Compound  Symmetry  Functional  Result
BaCa2Ga2Ge2  Immm  r2SCAN meta-GGA  bulk modulus 49 GPa
cubic Laves phase LaNi2  -  r2SCAN meta-GGA  bulk modulus 110 GPa
AuPd9Ta2  P4/mmm  r2SCAN meta-GGA  resistivity times mean free path along worst axis 78.8 ×10⁻¹⁶ Ω m²
Be3(PO4)2  C2/c  r²SCAN shifted to the HSE06 gap  refractive index at 589 nm (nearly perpendicular to the bc plane) 1.60; refractive index at 589 nm (along b) 1.61; refractive index at 589 nm (at 6° from c) 1.62
BiGaO3  R3c  r2SCAN meta-GGA  elastic constant (C11) 246 GPa; elastic constant (C12) 125 GPa; elastic constant (C13) 40.2 GPa; elastic constant (C33) 184 GPa; elastic constant (C44) 35.9 GPa; elastic constant (C14) 36.7 GPa
InO6RuZn2  C2/c  r2SCAN meta-GGA  bulk over shear modulus 3.01; longitudinal sound speed 6.07 km/s; transverse sound speed 2.91 km/s; mean sound speed 3.27 km/s; Debye temperature 427 K; minimum lattice thermal conductivity 1.3 W/(m K)
Hf2LaSn  Cmcm  r2SCAN meta-GGA  energy of formation -0.5 eV per atom
Nb4Ta3W4  C2/m  r2SCAN meta-GGA  nearest neighbours (Nb–W) 2.75 Å; nearest neighbours (Ta–W) 2.78 Å; nearest neighbours (Ta–Ta) 2.82 Å